Crystal	Space group	Case	Theory	Result
CoC4N2H4Cl2	-	Si substitutional on C (Si_C) in a sheet, site fraction 1/8	r2SCAN+rVV10	computed widest gap near the Fermi level 1.020 eV; computed gap between filled and empty levels 1.020 eV
Cs4HBr3	Cmmm	neutral H interstitial, 32-atom cell	B3LYP	computed widest gap near the Fermi level 2.651 eV; computed gap between filled and empty levels 1.147 eV; net spin moment of the cell 1 μB; largest spin moment on one atom 0.025 μB